DFT results

gaseous Pt(vtms)(CO)2, name: dicarbonyl(vinyltrimethylsilane)platinum by ωB97X-D3(BJ) -> shortest centre–ligand Pt–C bond distance 1.936 Å, largest Pt–C separation between centre and ligand 2.128 Å, angle subtended at Pt by two C atoms 109 °, smallest C-Pt-vtms angle 125 degrees, largest C-Pt-vtms angle 127 degrees